Calculated properties

Formula; Space group; System; Functional; Result
Al3As2Sb; P-3m1, trigonal; P-3m1 atomic arrangement with 33% mixed pairs; HSE06; D(E) averaged from about 0.4 eV below to about 0.4 eV above EF 0.260 states/eV per atom
Co2Fe3Mn6Ni; Cc, monoclinic; -; HSE06; D(E) averaged from about 0.4 eV below to about 0.4 eV above EF 0.805 states/eV per atom
As3La5; P63/mcm, hexagonal; at the lattice parameters of La5Sb3; LDA; D(E) averaged from about 0.4 eV below to about 0.4 eV above EF 0.980 states/eV per atom
C9Mg9SeTe2; P-62m, hexagonal; -; PBEsol; D(E) averaged from about 0.4 eV below to about 0.4 eV above EF 0.084 states/eV per atom
AlMn2Pd3; P4mm, tetragonal; spin-polarized, FM; PBEsol; "D(E) averaged from about 0.4 eV below to about 0.4 eV above EF 0.583 states/eV per atom; spin polarization P close to the Fermi level -9.18 %; maximum local spin moment 3.628 μB"
MgO4Ti2; Fd-3m, cubic; (111) in-plane biaxial strain of -1.2%; PBEsol; "D(E) averaged from about 0.4 eV below to about 0.4 eV above EF 0.568 states/eV per atom; E_strain 2.810 meV per atom; direction-averaged in-plane stress σip (positive for tension) -3.326 GPa"
AgAuCu4; C2/m; -; optB86b-vdW; D(E) averaged from about 0.4 eV below to about 0.4 eV above EF 0.281 states/eV per atom
AcCoO6Ru; P312, trigonal; -; optPBE-vdW; "D(E) averaged from about 0.4 eV below to about 0.4 eV above EF 0.501 states/eV per atom; spin polarization P close to the Fermi level 34.20 %; maximum local spin moment 1.314 μB"
IrMo2O8W; P2/m, monoclinic; -; LDA; D(E) averaged from about 0.4 eV below to about 0.4 eV above EF 0.462 states/eV per atom
Sc6Ru3Pd2; Immm; -; LDA; D(E) averaged from about 0.4 eV below to about 0.4 eV above EF 0.525 states/eV per atom
Ta2NiSi3; Fmmm; on the lattice of Zr2NiSi3; r²SCAN; D(E) averaged from about 0.4 eV below to about 0.4 eV above EF 0.529 states/eV per atom
Ba3TaTi2O9; P-3m1; -; HSE06; D(E) averaged from about 0.4 eV below to about 0.4 eV above EF 0.187 states/eV per atom